orthorhombic ClF5 in Cmc21
functional: GW (G0W0@r2SCAN)
calculated energy gap: 7.8 eV

monoclinic BiSeBr in P21/m
functional: vdW-DF3-opt2
heat of formation: -0.7 eV atom⁻¹

FeB-type TiB
functional: DFT-LDA
density of states within about 0.2 eV of the Fermi energy: 0.523 states/eV per atom

W3Pt6CoCu2 in Cmmm
functional: PBEsol+DMFT
calculated energy gap: 0.0 eV